Q: What does r2SCAN give for TiNb2Ru5Al2 in P4/mmm?
A: The volume is 14.6 Å³/atom.

Q: What does r2SCAN give for CsKS in R-3m?
A: The hole mass (harmonic mean over directions) is 3.383 m_e.